Calculations on PbFBr (P2_1/m) with rVV10 yield a maximum phonon frequency at Γ (simulation cell) of 329.0 cm-1.

With r²SCAN+rVV10, we obtain for Zr8Pt2CuNi (I4/mmm) a formation energy from the elements of -0.5 eV atom⁻¹.

Calculations on Ca3Sc4O9 (R3) (using the Sr3Sc4O9 cell parameters) with DFT (r2SCAN) yield a mean nearest-neighbour (NN) spacing of 2.145 Å and an average Ca-site bond length (first coordination sphere) of 2.441 Å.

With DFT (r2SCAN), we obtain for Mo2CSi (Imm2) a density of 8.051 g/cc, a mean nearest-neighbour (NN) spacing of 2.157 Å, a unit-cell parameter a of 2.983 Å, a b-axis length of 7.028 Å, a length of lattice vector c of 4.564 Å and an average distance from the Mo site to its 2 nearest neighbors of 2.310 Å.

With MACE-MPA-0 (machine-learned potential), we obtain for TaRhP (P-62m) a formation energy from the elements of -0.8 eV atom⁻¹.

With DFT (r2SCAN), we obtain for anatase (titanium(IV) oxide) (applied [100]–[001] shear of +3%) a mean nearest-neighbour (NN) spacing of 1.931 Å, a min. Ti–1NN distance of 1.929 Å and a largest Ti–ligand distance in the first coordination shell of 1.988 Å.

Calculations on HfZr2SnO8 (P-42m) with DFT (PBEsol) yield a wavenumber of the lowest-lying optical phonon at the Brillouin zone centre (negative if imaginary) of 115.7 cm-1, a mean high-frequency relative permittivity of 5.409, a n_avg (long-wavelength limit, mean over directions) of 2.326 and a birefringence (n_e − n_o) of -0.009.

Calculations on AuPO4 (C2/c) with DFT (LDA) yield a formation energy from the elements of -1.6 eV atom⁻¹.

With SOGGA, we obtain for CsSnCl2Br (Cm) a m_h* (harmonic average over directions) of 0.243 m_0, a G_H of 4.98 GPa, an E_VRH of 13.48 GPa, a Poisson's ratio (Voigt–Reuss–Hill average) of 0.353 and a longitudinal wave speed c_L in a polycrystal of 2.409 km s⁻¹.

Calculations on Ru2TiCN2 (I4/mmm) with DFT (LDA) (remark: doubtful: it includes the strain energy of another functional's geometry) yield a formation energy from the elements of -0.1 eV atom⁻¹.

Calculations on NaSbS3 (Cmc2_1) with r²SCAN+D3(BJ) (remark: doubtful: it relaxed to a cell whose proportions differ from the given one's by over 8%) yield a wavenumber of the lowest-lying optical phonon at the Brillouin zone centre (negative if imaginary) of 23.24 cm-1.

Calculations on ZrTiAs (I4/mmm) with AM05 yield an average DOS within approximately ±0.2 eV of the Fermi level of 0.537 states/eV per atom.

Calculations on Nb2IrPt5 (I4/mmm) with DFT (r2SCAN) yield a formation energy from the elements of -0.6 eV atom⁻¹.

Calculations on SnSe2 (I-42d) with hybrid DFT (HSE06) (remark: without LO-TO splitting) yield a highest optical phonon frequency at Γ of 247 cm-1.

With DSH, we obtain for SrGeP2 (I-42d) a computed energy gap of 1.5 eV.

Calculations on A15 V3Al with hybrid DFT (HSE06) yield a formation energy from the elements of -0.2 eV atom⁻¹.